N1 Ni1 Si1 Y1 in P4/nmm, no. 129 was studied in DFT (PBEsol), where its incompressibility equals 164 GPa.
ZrPdHg2 in P4/mmm was studied in DFT (r2SCAN), where its incompressibility equals 117 GPa.
NaAu3TiTe4 in P-43m was studied in DFT (PBEsol), where its incompressibility equals 42 GPa.
Ag2 Au1 In1 in I4/mmm, no. 139 was studied in DFT (PBEsol), where its incompressibility equals 115 GPa.
F5 K4 Rb1 in C2/m, no. 12 was studied in SevenNet-l3i5 (machine-learned potential), where its incompressibility equals 28 GPa.
Within PET-MAD-S 1.6 (machine-learned potential), Ag2 As1 Ba8 P1 in C2/m, no. 12 is found to have an incompressibility of 16 GPa.
Li2 O4 Pd1 Zn1 in P2/m, no. 10 was studied in vdW-DF, where its incompressibility equals 106 GPa.
Ba2 O6 Sn1 Ti1 in Fm$\bar{3}$m, no. 225 was studied in DFT (r2SCAN), where its incompressibility equals 169 GPa.